{"compound": "BaNbIr₆Si₄", "space_group": "P6/mmm", "method": "SCAN", "density of states within about 0.4 eV of the Fermi level [states/eV per atom]": 0.565}
{"compound": "ordered LiTa₀.₅Nb₀.₅O₃", "space_group": "R3", "system": "(0001) biaxial strain, ε = -1.5%", "method": "PBE", "volume [Å³ per atom]": 10.6}
{"compound": "YInN₂", "space_group": "P2₁/m", "system": "(010) biaxial strain, ε = -1.5%", "method": "r2SCAN", "longest distance from N to its first shell of neighbours [Å]": 2.444, "strain normal to the (010) plane [%]": 1.149}
{"compound": "TaTi₃Ge₄Si₄", "space_group": "C2", "method": "r2SCAN", "mean distance from the Ta site to its 10 nearest neighbours [Å]": 2.740}